Crystal	Space group	Case	Method	Remark	min. optical phonon freq. at Γ (imag. as negative) [1/cm]
orthorhombic TiV₃C₄	Pmm2, orthorhombic	-	GFN1-xTB (tight binding)	-	86.24
Mg6TiO8	Fm-3m	+0.75% uniaxial strain along [001]	PBEsol	-	188.3
rhombohedral Mg₄SSeTe₂	R3m, rhombohedral	-	HSE06	-	32.07
cubic InSnCu₄	F4̄3m, cubic	on the lattice of InNbCu4	HSE06	-	65.06
FeSi-type RuSi	P213	+3% uniaxial strain along [001], other dimensions held	HSE06	-	173.0
CaOCl	C2/m	-	HSE06+D3	-	94.60
orthorhombic InGa₃P₃As	Amm2, orthorhombic	+0.5% uniaxial strain along [001]	PBEsol	-	56.58
pyrophyllite dehydroxylate (Al₂Si₄O₁₁)	-	+1.5% uniaxial strain along [010], other dimensions held	r2SCAN+D3(BJ)	-	93.71
Ir2AuZn3	Cmmm	-	r2SCAN	-	66.37
C3IN	P21/m	on the lattice of C3BrN	PBEsol+D3(BJ)	doubtful: it relaxed to a cell whose proportions differ from the given one's by over 8%	51.66
In2Al2P3Sb	R3m	-	PET-MAD-S 1.6 (machine-learned potential)	-	40.81
EuIr2Ge2	I4/mmm	-	MACE-MPA-0 (machine-learned potential)	-	67.72
monoclinic Ag₂HgCl₂Br₂	C2, monoclinic	-	MACE-MPA-0 (machine-learned potential)	-	24.51
orthorhombic Y₂AgSi	Amm2, orthorhombic	-	HSE03	-	108.6
trigonal AlGeP	P3m1, trigonal	-	PBEsol	-	68.00
SrAuZnGa	R3m	-	WC	-	55.33
cubic Ag₃Ga	Pm3̄m, cubic	+1.6% biaxial strain in the (111) plane	vdW-DF3-opt1	-	78.31
orthorhombic CaIr₂C₂	Fddd, orthorhombic	-	MACE-MPA-0 (machine-learned potential)	-	60.83
monoclinic Fr₂Tl₂I₃Br	Pm, monoclinic	-1% uniaxial strain along [001]	HSE06	-	11.62
tetragonal hafnium oxide	P4₂/nmc, tetragonal	-	PET-MAD-S 1.6 (machine-learned potential)	-	56.98
tetragonal ordered CdS₀.₆Te₀.₄	I4̄m2, tetragonal	-1.5% uniaxial strain along [001]	Stillinger-Weber (force field)	-	51.68
orthorhombic germanium monoxide	Pmn2₁, orthorhombic	-	r2SCAN+rVV10	-	108.5
orthorhombic TaRh₂	Cmmm, orthorhombic	-1.6% biaxial strain in the (001) plane	PET-OMAD-S (machine-learned potential)	-	89.70
ramsdellite titanium dioxide	Pnma, orthorhombic	at 10 GPa	HSE06	-	94.09